Computed values

With ωB97X-D3(BJ), we obtain for the gas-phase ligand exchange HfI4 + Si2H6 → HfHI3 + SiH3SiH2I a length of the new hafnium–hydrogen bond in the first reaction product of 1.82 Å, a first-product Mayer bond order for the newly created Hf–H bond of 0.99, a first product's Hirshfeld charge on hafnium of 0.46 e, a newly formed Si–I bond distance in product 2 of 2.43 Å, a Mayer bond order of the new Si-I bond in the second product of 1.12 and a Hirshfeld charge q(Si) at the reaction site of product 2 of 0.19 e.